Formula  Space group  System  Functional  Remark  Result
amorphous In-Ga oxide (In:Ga = 1:2)  -  In atom (bonded to 5 O and 1 H; to 6 O without the defect; 1.98 Å from the defect) at an O vacancy holding two H (charge +2; as one H on metal and a hydroxyl; the missing O was bonded to 1 In and 2 Ga; nearest metals Ga at 1.9 Å, In at 2.2 Å, Ga at 2.5 Å, Ga at 2.8 Å and Ga at 3.6 Å)  LAK on r2SCAN geometries  such values missed their lab check, which had only other elements; a learned potential made the glass  ¹¹⁵In quadrupole coupling C_Q (eQV_zz/h) -126 MHz
atomic I adsorbed on Ni/Si-terminated NiSi(111) precovered with 1.9 (EtCp) per nm²  -  1.54 nm² surface supercell  rev-vdW-DF2  -  shortest adsorbate-to-substrate I–Si bond distance 2.55 Å
individual Pt adatom on a bare (-111)-oriented monoclinic HfO$_{2}$ substrate  -  -  r2SCAN+rVV10  -  adatom–O bond length (shortest) at the lowest-barrier diffusion transition state 2.06 Å; transition-state height above the clean surface's topmost atom, for the lowest-barrier hop 0.68 Å; q$_{Bader}$ at the saddle point of the easiest hop -0.12 e; adatom spin moment magnitude (Hirshfeld) at the lowest-barrier hopping saddle point 0.00 μB
a-SiO$_{2}$ terminated by OH at an areal density of 4.1 nm⁻²  -  band of the O-H stretch of OH bonded to Hf (one mode per cell) at the reacting site after the step (O)2Hf(NEtMe)2* + H2O → (O)2Hf(NEtMe)(OH)* + HNEtMe (earlier: Hf(NEtMe)4 binds at O-H and loses NEtMe as HNEtMe, then the grafted group loses NEtMe as HNEtMe to another O-H), 1.5 nm² supercell  PBEsol  not checked against measurements; one small patch, and a learned potential made the glass; the product may have lower forms  infrared band strength per cell for out-of-plane polarisation 120 km/mol
ordered Mg$_{0.5}$Zn$_{0.5}$Se  P-4m2, No. 115  palladium substituting for zinc (PdZn), ordered phase of the alloy  DD-RSH-CAM  a charge may not be stable  lowest thermodynamically stable charge state -2 e
Al$_{2}$O$_{3}$ (amorphous, 7.2 surface OH per nm²)  -  Mo atom (in a molecule with no bond to the surface; bonded to 12 C) of intact adsorbed Mo(C6H6)2, surface coverage 0.90 nm⁻²  PBEsol ΔSCF on r2SCAN+rVV10 geometries  its lab check passed, but had no case like this; one small patch, and a learned potential made the glass; the surface is metastable, as it has a lower form; its calibration, in a metal, may not carry over; less sure for a transition metal in a compound  Mo 3d5/2 BE (vs. E$_{vac}$ of the adsorbate-free surface, one-point calibration to experiment) 231.99 eV
the aqueous cleavage of the Si-F bond of Si(SiH3)3-F (a cluster model of silicon after a halogen's etch) by water  -  no further explicit waters, etchant at 1 mol/L, direct path with no adduct  ωB97M-V/SMD//B3LYP-D4  this method missed its lab check; the change with temperature is unreliable  ΔG‡ at 80 °C (maximum rise in G from the reactants or any prior minimum) 132.3 kJ/mol; log₁₀(k$_{TST}$/s⁻¹) per bond (pure H₂O, 80 °C) -6.7; ΔG‡ at 160 °C (maximum rise in G from the reactants or any prior minimum) 140.1 kJ/mol; log₁₀(k$_{TST}$/s⁻¹) per bond (pure H₂O, 160 °C) -3.9
NH$_{3}$* → NH$_{2}$* + H* on Cp-precovered Ir(211) (1.6 Cp/nm²)  -  1.82 nm² surface supercell  rev-vdW-DF2  this method missed its lab check on clean surfaces' barriers  forward barrier E$_{a}$,fwd, referenced to the adsorbed reactant 0.98 eV; reverse activation barrier from the separately adsorbed products 1.66 eV
AlN(0001) with 3/4 ML of F (1 ML = one per top-layer Al atom)  -  surface Al atom (bonded to 3 N, and to Br of the adsorbate; 1.7 Å below the adsorbate-free surface's top heavy atom) beside reacted HBr (split into Br (on Al) and H (on F)), surface coverage 1.00 nm⁻²  PBEsol ΔSCF on r2SCAN+rVV10 geometries  its lab check passed, but had no case like this; the slab has an unscreened polarization field; the slab's own field lowers the top's lines by roughly 0.55 eV against the substrate's; its calibration, in a metal, may not carry over; other products may be lower  Al 2p3/2 BE (vs. E$_{vac}$ of the adsorbate-free surface, one-point calibration to experiment) 80.12 eV
CdTe  F-43m  cleavage on the (100) plane, cut between atomic planes 1.64 Å apart, with Te outermost on one side and Cd on the other  r2SCAN+rVV10 on r2SCAN geometries  not checked against measurements; may depend on the slab's thickness  rigid decohesion energy (sum over both surfaces, no relaxation) 2.48 J/m^2
non-crystalline In–Ga–Zn oxide with [In]:[Ga]:[Zn] = 1:3:6  -  O atom (neighbours Zn at 1.94 Å (which has 3 O), Ga at 1.94 Å (4 O), Ga at 1.97 Å (4 O), Zn at 2.37 Å (4 O); 2.0 Å from the defect) at an O vacancy (charge +2; the missing O was bonded to 2 Ga and 1 Zn; nearest metals Ga at 1.6 Å, Ga at 2.0 Å, Zn at 2.4 Å, Ga at 3.3 Å and Zn at 3.3 Å)  r2SCAN  not checked against measurements; a learned potential made the glass; includes a lasting rearrangement of the glass; without the cell's charged background, about 0.2 eV higher per unit of positive charge; with the core hole its sign may differ  initial-state O 1s binding energy relative to the average for oxygen in the defect-free film 1.09 eV; initial-state chemical shift of the O 1s XPS binding energy from the same atom's defect-free value 1.58 eV
substitutional Ru on the Ti site 4.2 Å below the Si-terminated C49-TiSi$_{2}$(021) surface  -  a < c < b setting  rev-vdW-DF2  the real surface would probably be partly covered by its own adatoms  Δz of Ru from the topmost clean-surface atoms (positive outward) -4.30 Å; Ru offset from the lattice site 0.20 Å; closest ruthenium–silicon contact distance 2.54 Å; AIM atomic charge q_Ru -0.66 e; Δr$_{max}$ (host atoms) 0.14 Å
c-BN  -  carbon-beryllium pair (CN–BeB), charge -1, spin 1/2, about C3v symmetry, nucleus: B with 4 N at 1.56 to 1.57 Å, 2.85 Å from the atom with the most spin, mean of 3 alike  r2SCAN on HSE06 geometries  in a test radical the isotropic part was over 25% off the all-electron value  ¹¹B Fermi contact term A$_{iso}$ -2.20 MHz; A$_{dip}$(¹¹B) (A∥ = A$_{iso}$ + 2A_dip) 0.83 MHz
C  Fd-3m, No. 227  beryllium-vacancy complex (VC–BeC), charge -1, spin 1/2, about Cs symmetry, nucleus: C with 4 C at 1.51 to 1.55 Å, 1.51 Å from the atom with the most spin  HSE06  -  isotropic ¹³C hyperfine coupling constant -18.0 MHz; ¹³C anisotropic hyperfine parameter b (A∥ = a + 2b) 1.07 MHz; local spin population from Voronoi analysis -0.004 electrons; spin-up minus spin-down s occupation in the atom's PAW sphere -0.003 electrons; local p-channel spin population (PAW-sphere projection) -0.012 electrons
titanium silicate model compound Si(OH)$_{3}$-OTi(OH)$_{3}$ undergoing Si–O rupture through acidic hydrolysis with H$_{3}$O⁺ in aqueous medium  -  3 additional explicit H₂O, etchant at 1 mol L⁻¹, associative reaction path  r2SCAN-D4/SMD//B3LYP-D4  this method missed its lab check; includes the metal's uptake of water; the metal may hold too few waters; forms with a further bridge, which can be much lower, were left out  Gibbs free energy of the reactant complex relative to the separated reactants at 25 °C 2.2 kJ/mol; ΔG‡(TS1) vs. separated reactants (Si–O formation + H transfer, 25 °C) 36.8 kJ/mol; ΔG(separated reactants → intermediate adduct) at 25 °C 36.5 kJ/mol; G(TS2) − G(separated reactants) for the Si–O bond-breaking step at 25 °C 47.5 kJ/mol; G$_{rel}$ of the product complex (25 °C, reference: infinitely separated reactants) 19.4 kJ/mol
amorphous InGaZnO$_{4}$ with a low mass density of 5.53 g cm⁻³  -  In atom (with a share of the trapped electrons; neighbours O at 2.14, 2.21, 2.22 and 2.36 Å; H at 1.96 Å; nearest metal Zn at 2.80 Å; 1.93 Å from the defect) at an O vacancy with one H 2.2 Å away (charge -1; as H on metal; the missing O was bonded to 2 In and 1 Ga; the metals nearest to the vacant site are In at 1.4 Å, In at 1.9 Å, Ga at 2.9 Å, Zn at 3.0 Å and Ga at 3.1 Å)  HSE06 ΔSCF on r2SCAN geometries  not checked against measurements; a learned potential made the glass; it may ionize in a larger cell; metals trap two of the electrons, and in HSE06 such forms are almost never as stable as charge +1; without the cell's charged background, about 0.2 eV higher per unit of positive charge  core-electron binding energy shift ΔCEBE of In 3d from the In mean in the defect-free film -0.47 eV
dissociation of adsorbed SiH$_{2}$Cl$_{2}$ into SiHCl$_{2}$* and H* on Si-terminated TaSi$_{2}$(10-12) bearing 3.9 N(CH$_{3}$)$_{2}$ per nm²  -  1.53 nm² surface supercell  r2SCAN+rVV10//rev-vdW-DF2  the same calculation in rev-vdW-DF2 missed its lab check on clean surfaces' barriers; the layer rearranges into a higher form than its reference, and a lower one may exist; getting through the layer probably has a higher barrier; it binds differently on the clean surface  transition-state destabilization relative to the clean surface, both energies referenced to the gas (positive = less stable) 0.70 eV
bulk AlAs (F-43m) in which 3.12% of the aluminum sites are occupied by silicon (impurity density 6.8×10²⁰ cm⁻³)  -  without spin-orbit coupling, periodic arrangement of neutral dopant atoms, undoped bulk r2SCAN cell dimensions  LAK on r2SCAN geometries  not checked against measurements  n/N$_{D}$ 1
adsorbate-free Rh (111) facet  -  O atom (in CO; bonded to C) of the adsorbed product of the step Ni(CO)4 → Ni(CO)3* + CO*, surface coverage 1.01 nm⁻²  RPBE ΔSCF on r2SCAN+rVV10 geometries  its lab check passed, but had no case like this; the product may have lower forms  O 1s binding energy (referenced to the Fermi level, calibrated to one measured line) 530.34 eV
the second intermediate in the aqueous cleavage of the W-O bond of WO2(OH)-OWO2OH (a cluster model of WO3) by HF  -  2 further explicit waters, etchant at 1 mol/L, a path on which the metal first binds the new group; at this point: with the bond whole and a new group other than water on the metal  B3LYP-D4/C-PCM  -  W–O distance to the leaving group 1.968 Å; new-bond length d(W–F) 1.918 Å; angle between the newly bound group and the leaving group at the reaction center 153 degrees
bixbyite-structure In$_{2}$O$_{3}$(111) fluorinated to 3.4 F per nm²  -  reaction In(CH3COO)3* → In vacancy + In(CH3COO)3(g) at a top In atom (originally bonded to 3 O and 3 F), surface unit cell of 1.78 nm²  HSE06-D3(BJ)//r2SCAN+rVV10  not checked against measurements; a state may be metastable  ΔE$_{des}$ of the etch product 5.33 eV
C interstitial near the amorphous Al$_{2}$O$_{3}$/amorphous InGaZn$_{4}$O$_{7}$ interface  -  3.5 Å into the amorphous InGaZn4O7 from interface 2, bonded to 3 O at charge +4, bonded to 1 In + 2 O at charge +2  r2SCAN  one site in one model; shallow levels aren't counted; includes a wider rearrangement of the stack  stable charge state at the VBM of amorphous InGaZn$_{4}$O$_{7}$ 4 e; stable charge state at the CBM of amorphous InGaZn$_{4}$O$_{7}$ 2 e
an O vacancy near the interface of HfO2 on Ge(001)  -  0.2 Å into the amorphous HfO2 from interface 2, the lower (001) face of Ge against HfO2, at a site bonded to 2 Ge + 1 Hf  r2SCAN  one site in one model; one charge is only metastable; includes a wider rearrangement of the stack; the carrier is trapped on other atoms nearby; the same calculation in HSE06 missed its lab check  (+1/0) charge transition level above the Ge VBM -0.79 eV
amorphous In-Ga oxide (In:Ga = 1:5)  -  O atom (bonded to 3 Ga; 3.11 Å from the defect) at interstitial H (charge -1; as a hydroxyl; nearest metals Ga at 2.3 Å, Ga at 2.5 Å, Ga at 2.6 Å, Ga at 2.7 Å and Ga at 2.9 Å)  r2SCAN  such values missed their lab check; a learned potential made the glass; metals trap two of the electrons, and in HSE06 such forms are almost never as stable as charge +1; includes a lasting rearrangement of the glass  C_Q (e²qQ/h) of ¹⁷O 5.98 MHz; electric field gradient asymmetry parameter 0.29
intermetallic Os$_{2}$Al$_{3}$  I4/mmm, No. 139  unsupported (101) film with a thickness of 0.67 nm, made, 11 atomic planes, both surfaces truncated at the Al plane 0.59 Å above the next Al plane, current in the [010] direction at 300 K  r2SCAN  not checked against measurements  ballistic Landauer conductance per unit width at μ − E$_{F}$ = -0.2 eV 5.12 G₀/nm; ballistic Landauer conductance per unit width at μ − E$_{F}$ = -0.1 eV 6.25 G₀/nm; ballistic Landauer conductance per unit width at μ − E$_{F}$ = +0.1 eV 4.22 G₀/nm; ballistic Landauer conductance per unit width at μ − E$_{F}$ = +0.2 eV 4.10 G₀/nm
In-Zn-O in the amorphous phase (In:Zn at. ratio 1:3)  -  H on metal at an O vacancy holding one H (charge +1)  r2SCAN  such values missed their lab check, which had only other elements; a learned potential made the glass; some sites aren't minima in HSE06; some sites include a lasting rearrangement of the glass  avg. absolute ²H QCC (C_Q, 21 sites) 0.049 MHz; ²H C_Q magnitude (min. of 21 sites) 0.028 MHz; largest absolute ²H quadrupole coupling constant C_Q among 21 sites 0.090 MHz; variability (1 SD) in the magnitude of the ²H QCC (C_Q) across 21 sites 0.015 MHz; average absolute quadrupolar coupling constant C_Q of H-2, 7 sites bonded to 1 In and 1 Zn 0.058 MHz; average absolute quadrupolar coupling constant C_Q of H-2, 3 sites bonded to 1 In and 2 Zn 0.043 MHz
reaction AlH3(N(CH3)3)* → AlH3* + N(CH3)3* on Al/Sc-terminated Al3Sc(111) precovered with 2.5 acac per nm²  -  2.03 nm² cell, acac: acetylacetonate  harmonic transition-state theory on optB88-vdW//rev-vdW-DF2  the same calculation in rev-vdW-DF2 missed its lab check on clean surfaces' barriers; it may split as it lands; the barrier may be too high, as the path starts above the reactants' lowest state; may be too fast, as any rise to the separated fragments isn't counted  log10 of the forward rate constant in s⁻¹ at 200 °C -1.1; log10 of the forward rate constant in s⁻¹ at 300 °C 1.4; log10 of the forward rate constant in s⁻¹ at 400 °C 3.1
non-crystalline In–Ga–Zn oxide with [In]:[Ga]:[Zn] = 4:2:3  -  In atom (with a share of the trapped electrons; neighbours O at 2.18, 2.19, 2.20 and 2.30 Å; nearest metal In at 3.03 Å; 1.41 Å from the defect) at an O vacancy with one H 3.4 Å away (charge -1; as H on metal; the missing O was bonded to 1 In, 1 Ga and 2 Zn; the metals nearest to the vacant site are In at 1.4 Å, In at 2.1 Å, In at 2.1 Å, Zn at 3.0 Å and Ga at 3.4 Å)  r2SCAN  not checked against measurements; a learned potential made the glass; metals trap two of the electrons, and in HSE06 such forms are almost never as stable as charge +1; without the cell's charged background, about 0.2 eV higher per unit of positive charge; with the core hole its sign may differ  initial-state In 1s binding energy relative to the average for indium in the defect-free film 0.22 eV; initial-state chemical shift of the In 1s XPS binding energy from the same atom's defect-free value 0.41 eV
gallium nitride (GaN)  -  vacancy-iron pair (VN–FeGa), net magnetization 5 μB (q = +3), 4 μB (q = +2), metastable geometry for q = +3  DD-r2SCAN  -  offset ΔQ of the potential energy curve minima for charge states +3 and +2 2.04 amu^½ Å; largest shift in atomic position between the relaxed +3 and +2 charge states 0.12 Å
cubic BAs  F-43m  C on As's site, charge -1, Td symmetry, local vibrational mode: the 4th highest of 4, 3-fold degenerate, in a phonon gap  r2SCAN  its lab check passed, but had no case like this  harmonic isotope shift ν(¹³C) − ν(¹²C) for substitution of the defect C atom -5.6 1/cm
(0001) face of beta-Si$_{3}$N$_{4}$ carrying 6.0 NH$_{2}$ sites and 6.0 NH sites per nm²  -  band of the scissor of NH2 bonded to Si (mixed with the scissor of NH2 bonded to Hf and Si; one mode per cell) at the reacting site after the step N-H* + N-HfCl3* → (N)2HfCl2* + HCl (earlier: HfCl4 binds at N-H and loses Cl as HCl), 1.5 nm² supercell  rev-vdW-DF2  not checked against measurements; the product may have lower forms  infrared band strength per cell for out-of-plane polarisation 3.4 km/mol
interstitial H in amorphous Sn-Zn oxide (Sn:Zn = 1:1)  -  155-atom sample no. 2  HSE06  a learned potential made the glass; not checked against measurements; the RPA puts such levels lower in energy; corrected for the glass's own relaxation  +1/-1 charge-state transition level measured downward from the CBM (each charge at its preferred site, non-hydride configurations excluded at -1) -0.94 eV